Simulation summary

La2SiO4 (Cmcm, no. 63)
functional: DFT (r2SCAN)
ρ: 5.37 g/cc
energy relative to competing phases: 82 meV atom⁻¹
cohesive energy per atom: 6.73 eV per atom

LuMnCoSi2 (P4/nmm, no. 129)
functional: DFT (r2SCAN)
modulus of rigidity (G): 98 GPa
Young's modulus: 242 GPa

Pb3Fe4O9(01-12) (R-3, no. 148)
functional: r2SCAN+U
γ_surf: 0.7 J/m²

ZnAl2SiO6 (P-31m, no. 162)
functional: DFT (r2SCAN)
net spin moment: 0.0 μB/atom

FeSi-type AuBe(201)
functional: DFT (r2SCAN)
electron work function: 5.1 eV

NbNiAs(210) (Pnma, no. 62), spin polarisation off
functional: DFT (PBEsol)
γ_surf: 1.7 J/m²

Sc2GeSe4 (Fd-3m, no. 227)
functional: r2SCAN+rVV10
ρ: 4.45 g/cc
energy relative to competing phases: 87 meV atom⁻¹
cohesive energy per atom: 4.71 eV per atom

FeNiPd2As2 (P-4m2, no. 115)
functional: DFT (r2SCAN)
modulus of rigidity (G): 29 GPa
Young's modulus: 81 GPa